Simulation summary

rhombohedral Al4CuPt2 (R-3m), wavelength: 800, thickness: 10 / PBEsol, from the optical spectrum / plasma frequency ω_p of the free electrons: 7.15 eV
triclinic Al2Rh13 (P-1) / r²SCAN, from the optical spectrum / plasma frequency ω_p of the free electrons: 3.33 eV
trigonal YSiI (P-3m1) / r²SCAN, from the optical spectrum / plasma frequency ω_p of the free electrons: 3.97 eV
monoclinic TlB4N4 (P2/m) / r²SCAN+rVV10, from the optical spectrum / plasma frequency ω_p of the free electrons: 4.35 eV
cubic Al2PtRh (Fm-3m), wavelength: 633, thickness: 10 / PBEsol, from the optical spectrum / plasma frequency ω_p of the free electrons: 6.50 eV
cubic Hf12MgLi3N16 (Im-3m) / r²SCAN, from the optical spectrum / plasma frequency ω_p of the free electrons: 5.49 eV
AlTi2O4 (Fd-3m), wavelength: 633, thickness: 10 / PBEsol, from the optical spectrum / plasma frequency ω_p of the free electrons: 3.34 eV
tetragonal Li4Na2GeSbS2 (I-4m2) / r²SCAN, from the optical spectrum / plasma frequency ω_p of the free electrons: 4.86 eV
cubic Ga2CoLi (Fm-3m) / r²SCAN+rVV10, from the optical spectrum / plasma frequency ω_p of the free electrons: 5.54 eV
Tm5S7 (C2/m) / r²SCAN+rVV10, from the optical spectrum / plasma frequency ω_p of the free electrons: 2.30 eV
monoclinic NbSc5N6 (C2/m) / r²SCAN, from the optical spectrum / plasma frequency ω_p of the free electrons: 4.90 eV
cubic MoSrO3 (Pm-3m) / r²SCAN, from the optical spectrum / plasma frequency ω_p of the free electrons: 3.36 eV
orthorhombic Ti2CaO4 (Cmcm) / r²SCAN, from the optical spectrum / plasma frequency ω_p of the free electrons: 2.01 eV
tetragonal TiAcO3 (I4/mcm) / r²SCAN, from the optical spectrum / plasma frequency ω_p of the free electrons: 2.89 eV
orthorhombic Ni2H (Pnnm) / r²SCAN, from the optical spectrum / plasma frequency ω_p of the free electrons: 5.24 eV
hexagonal In2NiSr6 (P-62m), wavelength: 633, thickness: 10 / PBEsol, from the optical spectrum / plasma frequency ω_p of the free electrons: 1.92 eV
orthorhombic La4Sr3C14 (Immm) / r²SCAN, from the optical spectrum / plasma frequency ω_p of the free electrons: 4.10 eV
monoclinic Cu21OTe16 (Pm), wavelength: 633, thickness: 10 / r²SCAN, from the optical spectrum / plasma frequency ω_p of the free electrons: 2.22 eV
hexagonal TaHf2N3 (P6_3/mmc) / r²SCAN, from the optical spectrum / plasma frequency ω_p of the free electrons: 3.75 eV
trigonal Hf24N23 (P31m), wavelength: 633, thickness: 10 / r²SCAN, from the optical spectrum / plasma frequency ω_p of the free electrons: 3.29 eV
Li2MgGa4 (P63/mmc) / r²SCAN, from the optical spectrum / plasma frequency ω_p of the free electrons: 4.15 eV
Sr3La2Bi2Sc2O7 (I4/mmm) / r²SCAN, from the optical spectrum / plasma frequency ω_p of the free electrons: 3.61 eV
trigonal AlIn2O2 (P-3m1) / r²SCAN, from the optical spectrum / plasma frequency ω_p of the free electrons: 7.50 eV
Cu24MgAl7S32 (Cmm2) / r²SCAN, from the optical spectrum / plasma frequency ω_p of the free electrons: 2.57 eV
cubic Mn2U (Fd-3m) / r²SCAN, from the optical spectrum / plasma frequency ω_p of the free electrons: 3.04 eV
tetragonal Bi2SnNa3 (P4/mmm) / r²SCAN+rVV10, from the optical spectrum / plasma frequency ω_p of the free electrons: 7.48 eV
CsNaFe4As4 (P4/mmm) / r²SCAN, from the optical spectrum / plasma frequency ω_p of the free electrons: 2.49 eV
tetragonal La2SrBaO4 (P4/mmm) / r²SCAN, from the optical spectrum / plasma frequency ω_p of the free electrons: 4.88 eV
orthorhombic TiZr2S3Br3 (Pmmn), wavelength: 633, thickness: 10 / r²SCAN+rVV10, from the optical spectrum / plasma frequency ω_p of the free electrons: 2.89 eV
L12 CuNi3 / r²SCAN, from the optical spectrum / plasma frequency ω_p of the free electrons: 6.53 eV
Mo2C8O2NCl4 (P2/m) / r²SCAN, from the optical spectrum / plasma frequency ω_p of the free electrons: 3.46 eV